Computed values

When Ba₄Sn₅Ge₂ [P2/m, #10] is calculated with r²SCAN, the plasma frequency is 2.53 eV, the rms Fermi velocity is 3.93 ×10⁵ m/s, the resistivity times mean free path is 33.3 ×10⁻¹⁶ Ω m², the lowest plasma frequency is 2.38 eV, the highest plasma frequency is 2.76 eV and the resistivity times mean free path along best axis is 30.4 ×10⁻¹⁶ Ω m².